## diffusion of the pair of substitutional Cl and a vacancy on N sites along the Σ3 (111)[1-10] symmetric tilt grain boundary in rock-salt TiN
DFT (PBEsol) results
remark: not checked against measurements
defect segregation energy, E$_{seg}$, from the TiN bulk to the boundary (negative for attraction): -0.47 eV